| crystal | system | functional | remark | core-level Ta 4f7/2 binding energy (from the Fermi level, calibrated to one measured line) [eV] |
|---|---|---|---|---|
| distorted form of the adsorbate-free c-TaN(100) surface | surface Ta atom (bonded to H and 5 N; 0.5 Å below the adsorbate-free surface's top heavy atom) beside reacted HBr (split into Br (on Ta) and H (on Ta)), coverage 0.65 per nm² | RPBE ΔSCF on r²SCAN+rVV10 geometries | its lab check passed, but had no case like this; the thin slab distorts; the surface is metastable, as it has a lower form; the slab is probably too thin, so it may be 0.4 eV off; its calibration, in a metal, may not carry over; other products may be lower | 23.64 |